Simulation summary

detailed balance with unit sticking on r2SCAN+rVV10//rev-vdW-DF2 predicts that SiF₂ adsorbed on the (101̄2) facet of TaSi₂ with Si as the terminating layer (remark: the same calculation in rev-vdW-DF2 missed its lab check on binding energies) has a lg(k_des/s⁻¹) at T = 200 °C of -5.1, a lg(k_des/s⁻¹) at T = 300 °C of -1.4 and a lg(k_des/s⁻¹) at T = 400 °C of 1.2. detailed balance with unit sticking on rev-vdW-DF2 gives SiH3Cl adsorbed on Mo(111) (remark: this method missed its lab check on binding energies; some starts fell apart, so it may be short-lived) a lg(k_des/s⁻¹) at T = 200 °C of -4.4, a lg(k_des/s⁻¹) at T = 300 °C of -0.9 and a lg(k_des/s⁻¹) at T = 400 °C of 1.6. detailed balance with unit sticking on rev-vdW-DF2 predicts that SiH₃N(CH₃)₂ adsorbed on the (111) facet of NiSi₂ with Si as the terminating layer (remark: this method missed its lab check on binding energies) has a lg(k_des/s⁻¹) at T = 200 °C of 9.1, a lg(k_des/s⁻¹) at T = 300 °C of 10.6 and a lg(k_des/s⁻¹) at T = 400 °C of 11.6. detailed balance with unit sticking on rev-vdW-DF2 gives cyclo[CH2CH2CH2CH2CH2] adsorbed on Al-terminated Al3Ti(110) (remark: this method missed its lab check on binding energies) a lg(k_des/s⁻¹) at T = 200 °C of 11.9, a lg(k_des/s⁻¹) at T = 300 °C of 12.5 and a lg(k_des/s⁻¹) at T = 400 °C of 12.9.